formula, space group, system, functional, remark, result, expt.
CsRb2Ag3AsP, R3m, -, HSE06, -, θ_D from elastic constants 150.1 K, -
NaO, Immm, "(100) surface, 12.5 Å film", rev-vdW-DF2, -, E_vac − E_VBM 3.28 eV, -
RuPdGa2, No. 123, "(110) surface, 10.8 Å film", HSE06, doubtful: it includes the strain energy of another functional's geometry, surface formation energy 1.53 J/m^2, -
MoFeRhNi, I-4m2, "(100) surface, 5.5 Å film", PBEsol, -, surface formation energy 3.02 J/m^2, -
BaMgAg, Pnma, "(001) surface, 4.5 Å film", HSE06, doubtful: it includes the strain energy of another functional's geometry, surface formation energy 0.46 J/m^2, -
Zr6RuBi2, P31m, "Sc substituting for Zr (13-fold site), 1 in 18", r2SCAN, -, substitutional energy -0.27 eV, -
TaVMo6, No. 123, "Hf incorporated on the Ta sublattice (Hf_Ta), 1 in 4", r2SCAN-L, doubtful: it includes the strain energy of another functional's geometry, substitutional energy 0.36 eV, -
La6RhCo2, No. 162, -, r2SCAN+rVV10, -, mean density of states in a window of roughly ±0.2 eV centred on E_F 0.940 states/eV per atom, -
HfTeSe4, P2/m, "sheet, 4 layers", vdW-DF2, -, E_vac − E_VBM 5.88 eV, -
Au7Cd3, C2/m, -, N12, -, mean atomic volume 18.0 Å^3/atom, -
TiCuAl, No. 187, "neutral vacancy on the Ti sublattice (V_Ti), 36-atom cell, from the pure elements", HSE06, doubtful: it includes the strain energy of another functional's geometry, defect formation energy 2.80 eV, -
chalcopyrite cadmium silicon phosphide, -, "Sb incorporated on the P sublattice (Sb_P), 1 in 16", DD-RSH-CAM, -, calculated largest spacing between adjacent energy levels near the Fermi level 1.882 eV; calculated HOMO-LUMO energy gap ΔE_HL 1.882 eV, "undoped CdSiP2 (chalcopyrite, I-42d): band gap 2.2 eV (298 K)"
Hf6ZrCN6, No. 160, "neutral vacancy on the Hf sublattice (V_Hf) (site 3 of 6), 42-atom cell, from the pure elements", r2SCAN, -, defect formation energy 1.98 eV, -
Ca6IrAg5, No. 12, "Pd incorporated on the Ag sublattice (Pd_Ag) (next to 8 Ca), 1 in 15", PBEsol, -, mean density of states in a window of roughly ±0.4 eV centred on E_F 0.536 states/eV per atom, -
BaAu2SnSeS3, P1, -, PBEsol, -, calculated E_gap 0.61 eV, -
AsSe2, -, "neutral Se vacancy (next to 1 As) in a sheet, 30-atom cell", mBEEF, doubtful, CBM depth below vacuum 4.04 eV, -
H3CdSI3, No. 1, -, r2SCAN+rVV10, -, average electron effective mass 0.31 m_0, -
MgSc6Ir5, C2/m, "Mn substituting for Ir (site 1 of 3), 1 in 10", PBEsol, -, mean density of states in a window of roughly ±0.4 eV centred on E_F 0.554 states/eV per atom, -
KLi2AsBr6, No. 148, "(10-10) surface, 7.7 Å film", HSE06, -, calculated E_gap 2.30 eV, -
V6Mo2Mn, C2/m, "(010) surface, 8.5 Å film", MACE-MPA-0 (machine-learned potential), -, surface formation energy 2.58 J/m^2, -
CaPdAlSi2, No. 119, "Ga incorporated on the Si sublattice (Ga_Si), 1 in 18", AM05, doubtful: it includes the strain energy of another functional's geometry, substitutional energy 0.08 eV, -
La3Y2GaSe4, Cm, -, PET-OMAD-S (machine-learned potential), -, modulus of rigidity (Hill average) 24.19 GPa; Hill-averaged Young's modulus 64.31 GPa; highest zone-center phonon frequency of the computed cell 177.7 cm^-1; excess enthalpy over a mechanical mixture of I4/m La5GaSe4 and I4/m Y5GaSe4 18.21 meV per atom; polycrystalline Poisson's ratio ν (Hill average) 0.329; v_L (polycrystal) 3.919 km/s, -
Ta4B3Sn, No. 194, "neutral vacancy on the B sublattice (V_B) (site 2 of 2), 48-atom cell", HSE03, -, mean density of states in a window of roughly ±0.4 eV centred on E_F 0.252 states/eV per atom, -
NbGe, No. 198, "(001) surface, 12.7 Å film", PET-OMAD-S (machine-learned potential), -, surface formation energy 1.92 J/m^2, -
ordered Rb0.2Na0.8I, No. 12, "(010) surface, 4.6 Å film", PBEsol, -, surface formation energy 0.16 J/m^2, -
CrTiHfN3, No. 156, "neutral vacancy on the Cr sublattice (V_Cr), 24-atom cell", HSE06, not the ground state, mean density of states in a window of roughly ±0.4 eV centred on E_F 0.205 states/eV per atom; electron spin polarization in an energy window around E_F -13.53 %; net spin magnetic moment per cell 5.931 Bohr magnetons; maximum local spin moment 2.460 Bohr magnetons, -
Sc2VIr5B2, No. 127, -, r2SCAN+rVV10, -, mean density of states in a window of roughly ±0.4 eV centred on E_F 0.339 states/eV per atom; electron spin polarization in an energy window around E_F 50.18 %; maximum local spin moment 1.164 Bohr magnetons, -
CeCu2Si2, No. 139, -, optB88-vdW, -, mean density of states in a window of roughly ±0.4 eV centred on E_F 1.442 states/eV per atom, -
ordered Al0.5In0.5Se, No. 8, -, vdW-DF2, -, mean atomic volume 30.5 Å^3/atom, -
YGe2TaO8, No. 119, -, vdW-DF-cx, -, calculated largest spacing between adjacent energy levels near the Fermi level 3.515 eV; calculated HOMO-LUMO energy gap ΔE_HL 3.515 eV, -
Ti4Ta3NbC8, No. 2, "neutral vacancy on the Ti sublattice (V_Ti) (site 2 of 2), 32-atom cell, from the pure elements", r2SCAN, -, defect formation energy 6.72 eV, -
CsAgO, No. 139, "neutral vacancy on the Ag sublattice (V_Ag), 36-atom cell", DD-RSH-CAM, -, net spin magnetic moment per cell 1 Bohr magnetons, -